First-principles data

Calculations on ClFMn [Pmn2₁] with r2SCAN+U+rVV10 yield a D_calc of 3.64 g/cm3 and an energy relative to competing phases of 46 meV/atom.
Calculations on Ta3Nb [Fm-3m] with r2SCAN meta-GGA yield a D_calc of 14.62 g/cm3, an energy relative to competing phases of 10 meV/atom, a cohesion energy of 7.57 eV per atom and a density of states at the Fermi level of 1.27 per eV per atom.
With r2SCAN+D4, we obtain for GeTe₃Zr [Pnma] a D_calc of 5.61 g/cm3 and an energy relative to competing phases of 49 meV/atom.
Calculations on Sr2AlRuO6 [Fm-3m] with r2SCAN meta-GGA yield a D_calc of 5.81 g/cm3, an energy relative to competing phases of -38 meV/atom and a cohesion energy of 5.67 eV per atom.
With r2SCAN+rVV10, we obtain for S₂SeZr [P2₁/m] a D_calc of 4.49 g/cm3, an energy relative to competing phases of -4 meV/atom and a cohesion energy of 5.10 eV per atom.
Calculations on Co3Mn4O8 [R-3m] with r2SCAN+U yield a D_calc of 5.43 g/cm3 and an energy relative to competing phases of 35 meV/atom.
With r2SCAN+U, we obtain for CaFeO₂ [I4₁/amd] a D_calc of 4.42 g/cm3 and an energy relative to competing phases of 55 meV/atom.
With r2SCAN meta-GGA, we obtain for BaO₃Ru [P6₃/mmc] (no spin) a D_calc of 6.61 g/cm3, a cohesion energy of 5.36 eV per atom and a density of states at the Fermi level of 0.761 per eV per atom.